Computed values

Formula; Case; Method; Remark; q_B(reacting Ru, TS) from Bader charge analysis [e]; q_B(reacting Co, TS) from Bader charge analysis [e]; q_B(reacting C, TS) from Bader charge analysis [e]
bare Ru(0001) surface; "reaction CoCp(CO)2 → Co(C5H5)(CO)* + CO* (CoCp(CO)2 = dicarbonyl(cyclopentadienyl)cobalt) at a full inhibitor layer of bis(dimethylamino)dimethylsilane (bound by SiMe2(NMe2)2 → SiC6H17N2* + ½ H2; 1.9 per nm²), in-plane cell area 1.57 nm²"; r²SCAN+rVV10; the inhibitors move aside, over an unknown barrier; 0.23; 0.57; 0.58